formula  space group  functional  result
BaLaAuSe2S  Cmcm  HSE06 with spin–orbit coupling  undoped carriers of each sign (900 K) 1.9e+14 per cm³
Ir2FeAl  P4/mmm  r2SCAN  field gradient Vzz (Ir) -5.19 ×10²¹ V/m²; field gradient's asymmetry (Ir) 0.52; quadrupole coupling size (Ir) 102 MHz; highest NQR line (Ir) 53.4 MHz
Eu2YbN2  P-3m1  r2SCAN+rVV10  states at Fermi level 1.27 per eV per atom; unenhanced Sommerfeld coefficient 15.00 mJ/(mol K²)
Co4GaAl3  Pmmm  r2SCAN  lowest plasmon 19.17 eV; width of hyperbolic range 0.00 eV
TaV6Ru5  Immm  r2SCAN  spin wave stiffness 1280 meV Å²; exchange stiffness 6.2 pJ/m
Sr2MnTiO6  Pm-3m  r2SCAN  Curie Weiss temperature -237 K
SrPb2OsO6  P2_1/c  r2SCAN  field gradient Vzz (Pb) 7.86 ×10²¹ V/m²
CoNi4Ru  C2/m  r2SCAN with spin–orbit coupling  magnetic anisotropy constant 0.031 MJ/m³; magnetic anisotropy energy 0.0022 meV per magnetic atom